First-principles data

Within r²SCAN+rVV10, SbTeBr (Pnma) is found to have a calculated band gap of 1.2 eV.
When Te (amorphous) is measured, the formation enthalpy is 2.7 kcal/mol, or 0.117 eV/atom (298 K). Te (Pm-3m) was studied in r²SCAN+D4, where its formation energy equals 0.1 eV/atom.
Within HSE06, Rb₆PbMgSc₄S₁₂ (P1̄) is found to have a formation energy of -1.6 eV/atom.
Bi₄PoTe₄Se (Pm) was studied in rev-vdW-DF2, where its volume equals 34 Å³/atom.
NbAs (I4₁md) was studied in r2SCAN, where its shear modulus equals 97 GPa and its Young's modulus equals 245 GPa.
Au₄Bi₂S (Cmcm) was studied in r²SCAN+rVV10, where its magnetic moment equals 0.0 μB/atom.
In2Al3N5 (Cmc21) was studied in r2SCAN, where its magnetic moment equals 0.0 μB/atom.
Pb₄Fe₃ScO₄(BO₃)₄ (P1̄) was studied in r²SCAN+U+rVV10, where its bulk modulus equals 78 GPa.
Within r2SCAN, K₈SrCdW₄ReO₂₀(AsO₄) (P1) is found to have a magnetic moment of 0.0 μB/atom.
Li₃CaCuTe₃ (R3m) was studied in r²SCAN+rVV10, where its volume equals 24 Å³/atom.
Within r²SCAN+DMFT at 600 K with U = 5.6 eV and a fixed double counting, paramagnetic, La₂Fe₃Ga₁₄ (I4mm) (u: 5.6, double counting: fixed, bands: r2scan, kelvin: 600) is found to have a paramagnet's gap by DMFT of 0.0 eV, a paramagnet's largest lasting local moment along one axis by DMFT of 0.95 μB and a largest instantaneous local moment along one axis by DMFT of 1.94 μB.
Within r2SCAN, a Nb₂V₄O₉(001) slab (Cc) is found to have a surface energy of 1.4 J/m2.
Within r2SCAN, LiZn₃PN₄ (P4̄3m) is found to have a shear modulus of 98 GPa and a Young's modulus of 250 GPa.
GaMoO₃ (R3̄) was studied in derived from the RPA on the spins' coupling (on r²SCAN+U's orbitals), where its lead of the best antiparallel order over parallel spins by the RPA equals 503 meV per magnetic atom.
Within r2SCAN, Be₂Al₃BO₈ (P2₁/m) is found to have a density of 3.66 g/cm³, an energy above competing phases of 62 meV/atom and a cohesive energy of 6.40 eV/atom.
Within r2SCAN, MgCdSi (P6₃mc) is found to have a formation energy of 0.1 eV/atom.